## Hf4OsIrPd2Sn2AsTe (space group R3m)
r2SCAN results
shear elastic modulus: 65 GPa
Young's modulus: 171 GPa

## Sr2Cu(AsO4)2 (space group C2/m)
PBEsol results
shear elastic modulus: 17 GPa
Young's modulus: 45 GPa

## Sc3GaO6 (space group R-3)
r2SCAN results
shear elastic modulus: 86 GPa
Young's modulus: 223 GPa

## KLiTa2W16Se6S30 (space group P-3m1)
r2SCAN+rVV10 results
shear elastic modulus: 29 GPa
Young's modulus: 70 GPa

## KAlHfSiN4 (space group P21/m)
r2SCAN+rVV10 results
shear elastic modulus: 105 GPa
Young's modulus: 258 GPa

## SrHf20Se12 (space group P2/m)
r2SCAN results
shear elastic modulus: 61 GPa
Young's modulus: 154 GPa

## Sr9Lu3ScGa2O18 (space group P-3c1)
r2SCAN results
shear elastic modulus: 65 GPa
Young's modulus: 164 GPa

## Lu3Au3Sb4 (space group R3m)
r2SCAN results
shear elastic modulus: 31 GPa
Young's modulus: 79 GPa